First-principles data

Cr7IrN16 in Amm2 by HSE06 hybrid DFT => calculated electronic band gap 0.00 eV